{"compound": "wurtzite AlN", "space_group": "P63mc", "system": "Si on Al's site next to a vacancy of N, charge -3, spin 1/2, about Cs symmetry, nucleus: Al with 4 N at 1.81 to 1.93 Å, 3.24 Å from the atom with the most spin, mean of 2 alike", "method": "HSE06", "remark": "the isotropic part lacks core polarization", "isotropic component of the aluminum-27 hyperfine interaction [MHz]": -4.63, "b(²⁷Al) = (A_∥ − A_iso)/2 [MHz]": 0.24}
{"compound": "α-Al2O3", "space_group": "R-3c", "system": "Ca on Al's site next to Ga on Al's site, charge 0, spin 1/2, about C1 symmetry, nucleus: Al with 6 O at 1.81 to 2.03 Å, 2.0 Å from the atom with the most spin", "method": "HSE06", "remark": "the isotropic part lacks core polarization", "isotropic component of the aluminum-27 hyperfine interaction [MHz]": -14.5, "b(²⁷Al) = (A_∥ − A_iso)/2 [MHz]": -0.54}